DFT results

HSE06@PBE gives tetragonal Ga₂AlSb₃(1 0 0) surface (I-4m2) (film 8.8 angstroms in thickness) an ionization potential (IP) of 4.95 eV.